Formula  Symmetry  Case  Theory  Computed band gap [eV]
MnV2F6  P42/mnm, tetragonal  -  r²SCAN+U  2.12
WO2 (tungsten dioxide)  P63/mmc, hexagonal  no spin  r2SCAN  1.22
Ni2TiSiO6  P-1, triclinic  -  r²SCAN+U  3.15
AsSe2  C2, monoclinic  -  HSE06  1.63